When AgSnTeO6 [C2/c] is calculated with r²SCAN, the avg. Bader charge (Ag) is 1.14 e, the avg. Bader charge (Sn) is 2.58 e, the avg. Bader charge (Te) is 3.39 e and the avg. Bader charge (O) is -1.19 e.
When Sc3P2Se [I4/mmm] is calculated with r²SCAN, the avg. Bader charge (Sc) is 1.69 e, the avg. Bader charge (P) is -1.82 e and the avg. Bader charge (Se) is -1.43 e.
We ran r²SCAN on Ni5IrGa6 [C2/m] and found that its avg. Bader charge (Ni) is -0.30 e, its avg. Bader charge (Ir) is -1.18 e and its avg. Bader charge (Ga) is 0.44 e.
We ran r²SCAN on MgPt2RhO6 [Cmmm] and found that its avg. Bader charge (Mg) is 1.77 e, its avg. Bader charge (Pt) is 1.59 e, its avg. Bader charge (Rh) is 1.05 e and its avg. Bader charge (O) is -1.00 e.